Simulation summary

Within DD-r2SCANH with spin-orbit coupling, LuBiF6 (space group P21/m) is found to have a smallest vertical gap relative to the band gap Eg, both from DD-r2SCANH of 0.19 eV.

GaBr2 (space group Pnna) was studied in DD-r2SCANH with spin-orbit coupling, where its smallest vertical gap relative to the band gap Eg, both from DD-r2SCANH equals 0.02 eV.

Within DD-r2SCANH with spin-orbit coupling, lithium aluminum telluride (space group No. 122) is found to have a smallest vertical gap relative to the band gap Eg, both from DD-r2SCANH of 0.00 eV.

AlGaLa2O6 (space group No. 14) was studied in DD-r2SCANH with spin-orbit coupling, where its smallest vertical gap relative to the band gap Eg, both from DD-r2SCANH equals 0.00 eV.

ScLaOSe2 (space group No. 11) was studied in DD-r2SCANH with spin-orbit coupling, where its smallest vertical gap relative to the band gap Eg, both from DD-r2SCANH equals 0.00 eV.

Within DD-r2SCANH with spin-orbit coupling, Al3SbSe4 (space group C2/m) is found to have a smallest vertical gap relative to the band gap Eg, both from DD-r2SCANH of 0.60 eV.

La2CdGeO6 (space group R-3) was studied in DD-r2SCANH with spin-orbit coupling, where its smallest vertical gap relative to the band gap Eg, both from DD-r2SCANH equals 0.02 eV.

MoCu2Se4 (space group No. 112) was studied in DD-r2SCANH with spin-orbit coupling, where its smallest vertical gap relative to the band gap Eg, both from DD-r2SCANH equals 0.31 eV.

Within DD-r2SCANH with spin-orbit coupling, HfRb2O3 (space group No. 12) is found to have a smallest vertical gap relative to the band gap Eg, both from DD-r2SCANH of 0.00 eV.

Within DD-r2SCANH with spin-orbit coupling, Lu2NaKO4 (space group No. 166) is found to have a smallest vertical gap relative to the band gap Eg, both from DD-r2SCANH of 0.00 eV.

Within DD-r2SCANH with spin-orbit coupling, OsRb2O2Cl4 (space group No. 139) is found to have a smallest vertical gap relative to the band gap Eg, both from DD-r2SCANH of 0.02 eV.

Within DD-r2SCANH with spin-orbit coupling, Ba5O3I4 (space group No. 44) is found to have a smallest vertical gap relative to the band gap Eg, both from DD-r2SCANH of 0.06 eV.

CsCu3Se2 (space group P-3m1) was studied in DD-r2SCANH with spin-orbit coupling, where its smallest vertical gap relative to the band gap Eg, both from DD-r2SCANH equals 0.01 eV.

Within DD-r2SCANH with spin-orbit coupling, Li5AuO4 (space group Fddd) is found to have a smallest vertical gap relative to the band gap Eg, both from DD-r2SCANH of 0.01 eV.

Within DD-r2SCANH with spin-orbit coupling, cesium hexafluorobismuthate (space group No. 148) is found to have a smallest vertical gap relative to the band gap Eg, both from DD-r2SCANH of 0.34 eV.

TiZnNa2O4 (space group No. 5) was studied in DD-r2SCANH with spin-orbit coupling, where its smallest vertical gap relative to the band gap Eg, both from DD-r2SCANH equals 0.22 eV.

YKSe2 (space group No. 166) was studied in DD-r2SCANH with spin-orbit coupling, where its smallest vertical gap relative to the band gap Eg, both from DD-r2SCANH equals 0.96 eV.

MgCu2S2 (space group No. 164) was studied in DD-r2SCANH with spin-orbit coupling, where its smallest vertical gap relative to the band gap Eg, both from DD-r2SCANH equals 0.13 eV.

Within DD-r2SCANH with spin-orbit coupling, hafnium nitride chloride (space group No. 166) is found to have a smallest vertical gap relative to the band gap Eg, both from DD-r2SCANH of 0.46 eV.

K2ClF (space group No. 166) was studied in DD-r2SCANH, where its smallest vertical gap relative to the band gap Eg, both from DD-r2SCANH equals 0.00 eV.

Within DD-r2SCANH with spin-orbit coupling, LuNaSe2 (space group No. 166) is found to have a smallest vertical gap relative to the band gap Eg, both from DD-r2SCANH of 1.24 eV.

Within DD-r2SCANH, PbFCl-type calcium chloride fluoride is found to have a smallest vertical gap relative to the band gap Eg, both from DD-r2SCANH of 0.00 eV.

Within DD-r2SCANH with spin-orbit coupling, rubidium zinc phosphate (space group No. 4) is found to have a smallest vertical gap relative to the band gap Eg, both from DD-r2SCANH of 0.00 eV.

Within DD-r2SCANH with spin-orbit coupling, Ga3InHg2Te8 (space group No. 81) is found to have a smallest vertical gap relative to the band gap Eg, both from DD-r2SCANH of 0.00 eV.